Simulation summary

| crystal | symmetry | system | functional | remark | theoretical bandgap energy [eV] |
|---|---|---|---|---|---|
| CuNb2O6 | - | (100) film, about 11 Å thick (on the ordered crystal's own axes), with S for the outermost O | HSE06 hybrid DFT | doubtful | 1.58 |
| InMg<sub>2</sub>NaSe<sub>4</sub> | I-42m | (100)-oriented surface, 12.5 Å thick | BEEF-vdW | - | 1.20 |
| WMo | Amm2 | (010) surface, 4.4 Å film | r2SCAN meta-GGA | - | 0.00 |
| Ti<sub>2</sub>MgC | R3m | (11-20)-oriented surface, 4.6 Å thick | HSE06 hybrid DFT | - | 0.00 |
| Ru2CoCu | P-6m2 | (11-20) surface, 6.5 Å film | HSE06 hybrid DFT | - | 0.00 |
| Pt<sub>2</sub>Mo<sub>2</sub>NbW<sub>3</sub> | I2<sub>1</sub>2<sub>1</sub>2<sub>1</sub> | - | r2SCAN meta-GGA | - | 0.00 |
| SnZrSSe<sub>3</sub> | P1 | - | optPBE-vdW | - | 0.00 |
| RhYTe | F-43m | - | HSE06 hybrid DFT | - | 0.95 |
| Nb<sub>2</sub>Ta<sub>6</sub>Sc | Immm | - | r2SCAN+D3(BJ)+SOC | - | 0.00 |
| ScAsTe | - | film, in (010) orientation,, ~8 Å thick, indexed on the ordered crystal's axes, outermost As replaced by Bi | HSEsol | - | 0.00 |
| Au<sub>3</sub>Hf<sub>2</sub> | I4/mmm | (110)-oriented surface, 9.8 Å thick | r2SCAN meta-GGA | - | 0.00 |
| BiInMg<sub>2</sub> | Pmmn | (100)-oriented surface, 10.6 Å thick | HSE06 hybrid DFT | - | 0.00 |
| B<sub>4</sub>PAsSb<sub>2</sub> | R3m | (11-20)-oriented surface, 7.0 Å thick | DFT-LDA | - | 0.42 |
| RbSiH<sub>3</sub> | P2<sub>1</sub>/m | - | DFT (PBEsol) | - | 1.92 |
| KCO<sub>2</sub>H | Cmcm | (100)-oriented surface, 11.7 Å thick | HSE06 hybrid DFT | - | 6.28 |
| Ni<sub>8</sub>Pd<sub>6</sub>PtFe | Cmmm | - | SOGGA | - | 0.00 |
| VScB<sub>4</sub> | P6/mmm | - | OFR2 | - | 0.00 |
| ordered Hg<sub>0.4</sub>Zn<sub>0.6</sub>Se<sub>0.8</sub>Te<sub>0.2</sub> | R3m | (010)-oriented surface, 6.3 Å thick | HSE06 hybrid DFT | - | 1.95 |
| VNb<sub>3</sub>Te<sub>8</sub> | R-3m | 2D sheet, 1L | PBEsol+DMFT | not the ground state | 0.00 |
| ZrKSe<sub>2</sub>F | P2<sub>1</sub>/m | (010)-oriented surface, 7.7 Å thick | DFT (PBEsol) | - | 1.90 |
| MoRh3Zn2 | P4/mmm | (110) surface, 8.0 Å film | r2SCAN meta-GGA | - | 0.00 |
| RhAgCs<sub>2</sub>F<sub>6</sub> | Fm-3m | - | HSE12 | - | 4.44 |
| MoPAs | C2/m | (110)-oriented surface, 5.9 Å thick | HSE12 | - | 0.00 |
| tetragonal zircon BiVO4 | I41/amd | (100) surface, 3.7 Å film | HISS+SOC | - | 4.81 |